{"formula": "Pb(PF6)Br", "sg": "P1, triclinic", "xc": "DFT (r2SCAN)", "CBM effective mass [m_e]": 1.20}
{"formula": "BaCaAgAu", "sg": "Amm2, orthorhombic", "xc": "DFT (r2SCAN)", "Fermi-level density of states [per eV per atom]": 0.66}
{"formula": "ZrNi2Sn2", "sg": "P4/nmm", "xc": "DFT (r2SCAN)", "interband ε_2 at 3 eV": 14, "interband ε_2 at 5 eV": 10}
{"formula": "LaCoGeSi", "sg": "P21/m, monoclinic", "xc": "DFT (r2SCAN)", "net magnetization [T]": 0.12, "spin polarization at the Fermi level [%]": 16}
{"formula": "BaSrVS4", "sg": "P21/m", "xc": "r2SCAN+rVV10", "stiffness coefficient c11 [GPa]": 60.5, "stiffness coefficient c12 [GPa]": 21.4, "stiffness coefficient c13 [GPa]": 33.3, "stiffness coefficient c22 [GPa]": 51.4, "stiffness coefficient c23 [GPa]": 26.5, "stiffness coefficient c33 [GPa]": 82.1}
{"formula": "AgZn4Ga", "sg": "C2/m, monoclinic", "xc": "DFT (r2SCAN)", "average atomic basin volume of silver from Bader analysis [Å3]": 18.6, "average atomic basin volume of zinc from Bader analysis [Å3]": 14.6, "average atomic basin volume of gallium from Bader analysis [Å3]": 16.7}
{"formula": "Mn3Si3O10", "sg": "C2/c", "xc": "r2SCAN+U", "Weiss constant θ [K]": 2.9}
{"formula": "CsIClF", "sg": "R3m, rhombohedral", "xc": "r2SCAN+rVV10", "number of 5p electrons per cesium atom in filled states": 6.0, "DOS-weighted average of E − E_VBM over occupied Cs 5p states [eV]": -7.05, "number of 5p electrons per iodine atom in filled states": 4.5, "DOS-weighted average of E − E_VBM over occupied I 5p states [eV]": -1.62, "number of 3p electrons per chlorine atom in filled states": 5.5, "DOS-weighted average of E − E_VBM over occupied Cl 3p states [eV]": -2.30}
{"formula": "Mn2RhPd", "sg": "Cmmm, orthorhombic", "xc": "DFT (r2SCAN)", "product of resistivity and electron mean free path along the least favourable axis [×10⁻¹⁶ Ω m²]": 13.8}
{"formula": "ZrGe", "sg": "Fm-3m, cubic", "xc": "DFT (r2SCAN)", "plasma frequency [eV]": 2.71, "RMS Fermi velocity [×10⁵ m/s]": 5.43, "resistivity–mean free path product (ρλ) [×10⁻¹⁶ Ω m²]": 37.8}
{"formula": "WRh5", "sg": "Amm2, orthorhombic", "xc": "DFT (r2SCAN)", "Fermi-level density of states [per eV per atom]": 0.95}
{"formula": "Ti2TaNb2B6", "sg": "Cmmm, orthorhombic", "xc": "DFT (r2SCAN)", "mean ε2 over 800–2500 nm (interband only, no Drude term)": 38}
{"formula": "α-metaboric acid (H3B3O6)", "xc": "r2SCAN+rVV10", "bulk modulus divided by modulus of rigidity": 2.46, "longitudinal speed of sound [km s⁻¹]": 4.32, "transverse elastic wave velocity v_t [km s⁻¹]": 2.22, "mean sound velocity v_m [km s⁻¹]": 2.48, "θ_Debye [K]": 352, "lower limit of lattice thermal conductivity [W/(m·K)]": 1.1}
{"formula": "LaIrSi", "sg": "P21/c, monoclinic", "xc": "DFT (r2SCAN)", "mean ε2 over 800–2500 nm (interband only, no Drude term)": 24}
{"formula": "BaEu2PdO5", "sg": "P4/mbm, tetragonal", "xc": "DFT (r2SCAN)", "⟨q_Bader⟩(Ba) [e]": 1.55, "⟨q_Bader⟩(Eu) [e]": 1.99, "⟨q_Bader⟩(Pd) [e]": 0.78, "⟨q_Bader⟩(O) [e]": -1.26}
{"formula": "HfZrTiNi3PdAs4", "sg": "Pm, monoclinic", "xc": "DFT (r2SCAN)", "Hf 5d partial density of states at the Fermi level per eV per Hf atom": 0.18, "Zr 4d partial density of states at the Fermi level per eV per Zr atom": 0.19, "Ti 3d partial density of states at the Fermi level per eV per Ti atom": 0.34, "Ni 3d partial density of states at the Fermi level per eV per Ni atom": 0.15, "Pd 4d partial density of states at the Fermi level per eV per Pd atom": 0.062, "As 4s partial density of states at the Fermi level per eV per As atom": 0.004}
{"formula": "NaInPu2Cl8", "sg": "P2/m", "xc": "r2SCAN+U", "magnetization M [μ_B/atom]": 0.00}
{"formula": "Sr3B6O11(OH)2", "sg": "P-1, triclinic", "xc": "r2SCAN with spin–orbit coupling", "magnitude of the valence-band spin splitting [meV]": 0.00, "VB spin-splitting coefficient α [eV Å]": 0.00, "conduction band spin-splitting energy [meV]": 0.00, "spin-splitting coefficient α for conduction electrons [eV Å]": 0.00}
{"formula": "KVO2(SeO4)·3H2O", "sg": "P21, monoclinic", "xc": "DFT (r2SCAN)", "hole effective mass along [010] [m_e]": 28}
{"formula": "Zr3Tc2Al", "sg": "P4/mmm, tetragonal", "xc": "DFT (r2SCAN)", "V_zz at the Tc nucleus [×10²¹ V/m²]": 0.50, "EFG asymmetry parameter η at the Tc site": 0.00, "unsigned quadrupole coupling constant (QCC) of Tc [MHz]": 1.57, "Tc NQR frequency ν_NQR (highest line) [MHz]": 0.262, "V_zz at the Al nucleus [×10²¹ V/m²]": -0.47, "EFG asymmetry parameter η at the Al site": 0.00}
{"formula": "La15Mg4Al", "sg": "P4/mmm, tetragonal", "xc": "DFT (r2SCAN)", "E_form [eV/atom]": -0.02}
{"formula": "Co3Ir", "sg": "I4/mmm, tetragonal", "xc": "DFT (r2SCAN)", "Ir atomic magnetic moment μ(Ir) [Bohr magnetons]": 0.89}
{"formula": "BaCa2Ga", "sg": "P4/mmm, tetragonal", "xc": "DFT (r2SCAN)", "V/N [Å³/atom]": 37.4}
{"formula": "YMgRhAu", "sg": "F-43m, cubic", "xc": "DFT (r2SCAN)", "R(450 nm) [%]": 45, "R(550 nm) [%]": 53, "R(633 nm) [%]": 59, "R(650 nm) [%]": 63}
{"formula": "Hf6RuAl2", "sg": "P-62m, hexagonal", "xc": "DFT (r2SCAN)", "⟨q_Bader⟩(Hf) [e]": 0.84, "⟨q_Bader⟩(Ru) [e]": -2.37, "⟨q_Bader⟩(Al) [e]": -1.33}
{"formula": "AuAlS2", "sg": "C2/c, monoclinic", "xc": "r2SCAN+rVV10", "unsigned quadrupole coupling constant (QCC) of S [MHz]": 9.46, "S NQR frequency ν_NQR (highest line) [MHz]": 5.41}
{"formula": "GaIr2O6", "sg": "P321, trigonal", "case": "193Ir Mössbauer spectrum", "xc": "DFT (r2SCAN)", "average isomer shift relative to Ir metal [mm/s]": -0.79}
{"formula": "Ba6AgAu", "sg": "R-3, rhombohedral", "xc": "DFT (r2SCAN)", "nearest-neighbour bond length d(Ba–Au) [angstrom]": 3.27, "nearest-neighbour bond length d(Ba–Ag) [angstrom]": 3.35}
{"formula": "YNi2In3", "sg": "Cmcm, orthorhombic", "xc": "DFT (r2SCAN)", "Fermi-level density of states [per eV per atom]": 0.52}
{"formula": "AgBiNiF6", "sg": "P-31c", "xc": "hybrid DFT (HSE06)", "magnitude of the largest Ni magnetic moment within atomic spheres [Bohr magnetons]": 1.76}
{"formula": "Fe3O2F4", "sg": "C2/m", "xc": "r2SCAN+U", "⟨q_Bader⟩(Fe) [e]": 1.87, "⟨q_Bader⟩(O) [e]": -1.22, "⟨q_Bader⟩(F) [e]": -0.79}
{"formula": "W2Ga3Al4", "sg": "C2/m, monoclinic", "xc": "DFT (r2SCAN)", "number of 5d electrons per tungsten atom in filled states": 5.4, "barycentre of the filled part of the W 5d band referenced to the Fermi energy [eV]": -2.73, "number of 4s electrons per gallium atom in filled states": 1.0, "barycentre of the filled part of the Ga 4s band referenced to the Fermi energy [eV]": -7.16, "number of 4p electrons per gallium atom in filled states": 2.1, "barycentre of the filled part of the Ga 4p band referenced to the Fermi energy [eV]": -4.80}